Simulation summary

r2SCAN+U gives monoclinic PdCuLiF₆ [Pc] a formation energy of -2.0 eV/atom.
DFT-r2SCAN gives monoclinic ordered ZrGe₀.₅Si₀.₅ [P2₁/m] a formation energy of -0.9 eV/atom.
DFT-r2SCAN gives tetragonal Al₃Pd₄La₂Ca [P4̄m2] a formation energy of -0.8 eV/atom.
r2SCAN+U predicts that orthorhombic FeK₅O₄ [Pbca] has a formation energy of -1.5 eV/atom.
DFT-r2SCAN predicts that trigonal Ru₃HfSc₂ [P3̄m1] has a formation energy of -0.7 eV/atom.
DFT-r2SCAN gives monoclinic Au₂PdSr₂ [C2/m] a formation energy of -0.7 eV/atom.
DFT-r2SCAN gives hexagonal Bi₄Rh₆Ba [P6̄m2] a formation energy of -0.2 eV/atom.
DFT-r2SCAN predicts that WPd7Pt4 [P-1] has a formation energy of -0.1 eV/atom.
r2SCAN+rVV10 predicts that monoclinic IrPd₂Se₆ [C2/m] has a formation energy of -0.3 eV/atom.
r2SCAN+U predicts that monoclinic Co₃NiPbO₈ [C2/m] has a formation energy of -1.1 eV/atom.
r2SCAN+rVV10 predicts that C9H14O4S [P-1] has a formation energy of -0.3 eV/atom.
DFT-r2SCAN predicts that monoclinic Fe₂CrAs₆ [P2/m] has a formation energy of -0.2 eV/atom.
r2SCAN+rVV10 gives CsCeTeSe [P-3m1] a formation energy of -1.8 eV/atom.
r2SCAN+rVV10 predicts that cubic BiHgBaK [F4̄3m] has a formation energy of -0.8 eV/atom.
DFT-r2SCAN predicts that monoclinic Sn₃InRh₂Ca₂ [Cm] has a formation energy of -0.7 eV/atom.
DFT-r2SCAN predicts that tetragonal AgCu₄Pd₅ [P4/mmm] has a formation energy of -0.1 eV/atom.
DFT-r2SCAN gives tetragonal Ru₄Mg₁₇Ce₂ [I4̄2m] a formation energy of -0.2 eV/atom.
DFT-r2SCAN predicts that LaPd2Ag3 [P6/mmm] has a formation energy of -0.4 eV/atom.
r2SCAN+rVV10 predicts that monoclinic ZnTl₂Br₃Cl [P2₁/m] has a formation energy of -1.1 eV/atom.
r2SCAN+rVV10 gives monoclinic UTl₂Cl₄F₂ [C2/m] a formation energy of -2.3 eV/atom.
DFT-r2SCAN gives tetragonal PdEu₂RaO₅ [P4/mbm] a formation energy of -2.5 eV/atom.
r2SCAN+rVV10 predicts that monoclinic Ba₆Sb₂PSe [P2₁/c] has a formation energy of -1.4 eV/atom.
DFT-r2SCAN gives Li3Y2ScSe6 [C2/m] a formation energy of -1.9 eV/atom.
r2SCAN+U+rVV10 gives RbTl2WCl8 [P2/m] a formation energy of -1.2 eV/atom.
DFT-r2SCAN predicts that orthorhombic CrAuGeSe₃ [Cmcm] has a formation energy of -0.4 eV/atom.
r2SCAN+rVV10 predicts that monoclinic Pt₂Sr₃Sb₄ [C2/m] has a formation energy of -0.9 eV/atom.
DFT-r2SCAN predicts that orthorhombic Na₂PO₂N [Cmc2₁] has a formation energy of -1.9 eV/atom.
r2SCAN+rVV10 gives orthorhombic BaAsSe₃ [Pna2₁] a formation energy of -1.0 eV/atom.
DFT-r2SCAN gives Na4Y3BiS8 [R-3m] a formation energy of -1.8 eV/atom.
DFT-r2SCAN predicts that Sc3Cu [Immm] has a formation energy of -0.1 eV/atom.
DFT-r2SCAN gives cubic Sn₁₂Cu₄Sr [Im3̄] a formation energy of 0.0 eV/atom.
DFT-r2SCAN gives Y3Ir3In2Sn [Amm2] a formation energy of -0.8 eV/atom.